Calculated properties

Task: estimate the DFT (r2SCAN) result for NaSr4O4F (I4/m, no. 87).
Answer: E_f -2.9 eV atom⁻¹

Q: What does r2SCAN+rVV10 give for Ni26Bi15S16 (P1, no. 1)?
A: The incompressibility is 71 GPa.